Computed values

Compound  Space group  Case  Theory  Result
ordered PtSn0.5Si0.5  Pmn21  -  PBEsol  density of states within about 0.2 eV of the Fermi energy 0.283 states/eV per atom
titanium(III) nitride  -  -3.6% uniaxial strain parallel to [111]  TPSS  density of states within about 0.2 eV of the Fermi energy 0.408 states/eV per atom; mean carrier speed at the Fermi energy 7.145 10⁵ m/s; strain energy 16.75 meV atom⁻¹; applied uniaxial stress (σ > 0 for tension) -14.83 GPa